1. clean Cu(111), reaction HfCp(NMe2)3 → C11H22HfN3* + H* (by C-H scission; HfCp(NMe2)3 = (cyclopentadienyl)tris(dimethylamido)hafnium) at a full inhibitor layer of acetic acid (bound by AcOH → C2H3O2* + ½ H2; 6.7 per nm²), supercell area of 1.48 nm²: optB88-vdW//r2SCAN+rVV10 (remark: not checked against measurements; the inhibitors move aside, over an unknown barrier) energy of the transition state with respect to the separated reactants 1.62 eV, E_a from the adsorbed state 2.39 eV, change in transition-state energy due to the inhibitor (inhibited − uninhibited, most favorable site on each) 2.16 eV
2. the gas-phase dissociative electron attachment e⁻ + Pt(CO)2(OH2) → Pt(CO)2⁻ + H2O: ωB97M-V//ωB97X-D3(BJ) (remark: not checked against measurements) thermodynamic threshold (T = 0 K) -0.73 eV
3. tetragonal Bi₂PdO₄ (bismuth palladium oxide) (I4cm, No. 108), geometry optimized at the r²SCAN level: r2SCAN + SOC + Boltzmann transport with a constant mean free path (remark: the same calculation in r2SCAN missed its lab check; it has a gap, or nearly one, in some functional, so may be no metal) 295 K ordinary Hall coeff. (low field, B along a, − for electrons, + for holes) 14.5 ×10⁻¹⁰ m³/C, ordinary weak-field Hall coefficient at 295 K with the field along the c axis (negative for electron-like carriers) -59.8 ×10⁻¹⁰ m³/C, ordinary R_H at 295 K (low-field limit, directional average, negative if electron-like) -10.3 ×10⁻¹⁰ m³/C
4. interstitial C defect in the near-interface region of a SiO₂/4H-SiC(112̄0) stack, 0.9 Å into the 4H-SiC from interface 1, bonded to 1 C + 2 Si at charge +2, bonded to 1 C + 3 Si at charge -2: DFT (r2SCAN) (remark: one site in one model; one charge is only metastable; a lower state of another sort isn't counted; not converged with the cell's size; the same calculation in HSE06 missed its lab check) defect level (-1/-2) above E_V of 4H-SiC 3.05 eV
5. a-InGaZnO (In:Ga:Zn = 2:1:1), O atom (bonded to 1 In, 1 Ga and 1 Zn; to 2 In, 1 Ga and 1 Zn without the defect; 3.09 Å from the defect) at interstitial H (charge -1; as H on metal; nearest metals Zn at 1.7 Å, In at 1.9 Å, In at 2.6 Å, Zn at 2.7 Å and In at 3.0 Å): DFT (r2SCAN) (remark: not checked against measurements; a learned potential made the glass; usually not the lowest form at this charge; without the cell's charged background, about 0.2 eV higher per unit of positive charge; with the core hole its sign may differ) initial-state ΔBE(O 1s) vs. the O mean in the defect-free film -0.07 eV, initial-state O 1s core-level binding energy shift relative to the same atom in the defect-free structure -0.19 eV
6. α-cristobalite SiO₂(101) surface with 4.9 single silanols/nm², etch step (*O)3SiF + H2O(g) + H2O(g) → (*O)2SiF(OH) + *OH + H2O(g) (H2O breaking the Si-O back bond, with a second H2O as the proton's relay), in-plane cell area of 1.63 nm²: r2SCAN+rVV10 (remark: not checked against measurements; a better way to the gas may need less) desorption energy E_des of the volatile product 0.47 eV
7. non-symmetric 52° GB on (8̄ 3̄ 1)_1/(4 1 1)_2 in the θ phase of CuAl₂: r2SCAN + Landauer transport (remark: this method missed its lab check on pure metals' clean boundaries) resistance–area product (RA) 1.07 fΩ m², average reflection probability R for electrons incident from the (8̄ 3̄ 1) grain 49.7 %, average reflection probability R for electrons incident from the (4 1 1) grain 50.2 %, Landauer–Büttiker conductance per unit area 0.4673 ×10¹⁵ S/m²
8. Se on W's site in free-standing monolayer WSSe (Janus 2H): r2SCAN+rVV10 + SOC (remark: an unsure charge correction; such values missed their lab check) (-1/-2) CTL above the VBM 2.15 eV, (-1/-2) CTL below the CBM -0.57 eV, defect level ε(-1/-2) with respect to the vacuum level -3.28 eV
9. Ni(PF3) adsorbed on Ni/Si-terminated NiSi(010) (axes b < a < c): rev-vdW-DF2 adsorbate net charge from Bader charge analysis -0.32 e, adsorbate-induced work function change, one adsorbate per 1.16 nm² 0.11 eV, highest adsorbate normal-mode frequency (harmonic approximation) 833 cm-1
10. t-phase HfO₂ (P42/nmc) with 50 cation % Zr filled layer by layer into adjacent cation planes stacked along [100] of the polar phase, no external stress, supercell composition Hf₁₆Zr₁₆O₆₄: DFT-LDA (remark: the same calculation in r2SCAN+rVV10 missed its lab check; functionals disagree widely) mean static k value at fixed strain 48.0, minimum principal value of the static relative permittivity tensor at fixed strain 19.1, intermediate principal clamped static permittivity ε^S 60.6, highest principal component of the static clamped-strain permittivity 64.3
11. the gas-phase ion-pair formation e⁻ + 1-C4F8 → CF2CFCF2⁺ + CF3⁻ + e⁻, parent molecule: octafluoro-1-butene: ωB97M-V//ωB97X-D3(BJ) (remark: not checked against measurements) thermodynamic threshold (T = 0 K) 9.64 eV
12. regular Al–O bond near the interface between amorphous InGaZn₄O₇ and amorphous Al₂O₃ on top of it, 2.9 Å into the amorphous Al2O3 from interface 1, total charge 0, reaction: Al-O + H2O → Al-OH + H-O: RPBE (remark: one path at one site in one model; the bonds that change differ from those named; not checked against measurements) ΔE = E_final − E_initial 0.59 eV
13. the gas-phase reaction Al(C2H5)2(CH3O) → Al(C2H5)2 + CH3O: a collision-limit estimate on ωB97M(2)//PBE0-D3(BJ) with Lindemann falloff (remark: not checked against measurements) common logarithm of an upper bound to k in s⁻¹ at 300 °C, N₂ bath gas at 100 Pa -25.6
14. the aqueous cleavage of the B-N bond of B(OH)2-NHBH2 (a cluster model of boron nitride) by HF with H3O⁺, 3 further explicit waters, etchant at 1 mol/L, its parts already together, associative path: ωB97M-V/SMD//B3LYP-D4 (remark: this method missed its lab check) ΔE_elec of the reactant complex vs. separated reactants -35.6 kJ mol⁻¹, electronic energy of the first transition state (B–F bond formation with hydrogen transfer) with respect to the isolated reactants 0.2 kJ mol⁻¹, electronic energy ΔE of the first intermediate (an adduct) with the separated reactants as zero -19.2 kJ mol⁻¹, electronic energy of TS2 (H transfer) relative to the separated reactants -18.6 kJ mol⁻¹, electronic energy ΔE of intermediate 2 (adduct) referenced to the free reactants -48.3 kJ mol⁻¹, electronic energy of TS3 (H transfer) relative to the separated reactants -3.8 kJ mol⁻¹
15. the reaction TaI5* + AlCl3* → AlCl3I* + TaI4* on Al-terminated Al3Ta(110): RPBE//rev-vdW-DF2 (remark: this method puts whole depositions too far uphill) energy change of the surface reaction, each species adsorbed on its own -0.51 eV
16. clean W(110), (cyclopentadienyl)tris(dimethylamido)hafnium adsorbed on a full inhibitor layer of isopropanol (bound by iPrOH → C3H7O* + ½ H2; 4.0 per nm²), less one molecule per cell,, in-plane cell area 1.48 nm², pressure of the gas 10 Pa: transition-state theory on r2SCAN+rVV10 (remark: not checked against measurements; with estimated vibrations) lg θ_eq for molecular adsorption at 250 °C, with no reactions considered -8.8
17. HfSiO4 (I41/amd), interstitial N, in the lowest form on its migration path: DFT (r2SCAN) (remark: a rival form or path lies close; not checked against measurements) relaxation volume ΔV_rel of the -3 charge state, Fermi energy at the valence band edge 6.2 Å^3, relaxation volume at charge -3, Fermi level at the bottom of the conduction band -5.7 Å^3
18. Ga vacancy near the buried interface between amorphous Al₂O₃ (top) and amorphous InGaZnO₄ (bottom), a-InGaZnO₄ side of interface 1, d = 0.4 Å: TASK (remark: one site in one model; includes a wider rearrangement of the stack; the same calculation in HSE06 missed its lab check) E_t − E_v (+1/-1), a-InGaZnO₄ 1.37 eV, E_t − E_v (+1/-3), a-InGaZnO₄ 1.01 eV
19. RhSi (Pnma), Si vacancy: DFT (r2SCAN) defect relaxation volume (96-site supercell) -4.0 Å^3
20. the reaction PFO* → PF* + O* on Ir(111): optB88-vdW//rev-vdW-DF2 (remark: not checked against measurements) energy change of the surface reaction, each species adsorbed on its own 0.38 eV
21. H₃O⁺-promoted acid hydrolysis of the Si-Cl bond of the halogen-etched Si model cluster Si(SiH₃)₃-Cl in water, explicit solvation by 3 further H2O, 1 mol dm⁻³ etchant, by an associative mechanism: PBE0-D3(BJ)/SMD//B3LYP-D4 (remark: this method missed its lab check; probably too high, as the hydronium must stay beside the bond) Gibbs energy of activation at 25 °C taken as the largest increase from the reactants or any preceding minimum 79.7 kJ mol⁻¹, log10 of the per-bond transition state theory rate in s⁻¹ at 25 °C in 1 M etchant -1.2
22. Al-on-Mo substitutional defect at a C11b MoSi₂ (112)/[11̄0] symmetric tilt boundary, areal solute density 1.22 atoms/nm²: r2SCAN + Landauer transport (remark: this method missed its lab check on pure metals' clean boundaries; may not be converged; sensitive to the cell, as the crystal has few channels) excess specific resistance relative to the clean boundary -5.5 fΩ m², resistance–area product (RA) 9.38 fΩ m², mean electron reflection probability 54.9 %, Landauer–Büttiker conductance per unit area 0.05853 ×10¹⁵ S/m²
23. removal of one fluorine atom from an isolated SF₂Cl molecule to leave SFCl: B2GP-PLYP-D3(BJ)//ωB97X-D3(BJ) (remark: not checked against measurements) BDE at 0 K 2.08 eV
24. self-trapped holes (a peroxide at charge +2) in amorphous InGaZnO4 of low density (5.24 g/cm³), on atoms within a few Å of an O site at the top of the valence band, originally bonded to Ga at 1.88 Å, Zn at 1.94 Å, In at 2.01 Å, Fermi level at the conduction band minimum, against the perfect film: HSE06 (relaxed in HSE06) (remark: a learned potential made the glass; not checked against measurements, and a related check on crystals missed; one site in one model) formation energy of the defect in the +2 charge state 3.76 eV